Compound	Symmetry	Case	Theory	Remark	Result	experiment
W2MoN3	P3m1	-	r2SCAN	-	heat of formation -0.16 eV per atom	-
PtSnSe₄	P2/m	nanosheet, layer count 1	PET-MAD-S 1.6 (machine-learned potential)	doubtful: it includes the strain energy of another functional's geometry	heat of formation -0.41 eV per atom	-
zinc-blende InP	F-43m	(110) surface, 4.2 Å film	LDA	doubtful: it includes the strain energy of another functional's geometry	specific surface energy 0.65 J m-2	surface energy = 0.86 J/m² ((110) face, fracture surface energy)
InAl2P2As	P3m1	(11-20) surface, 8.0 Å film	LDA	-	calculated Eg^dir 1.464 eV	-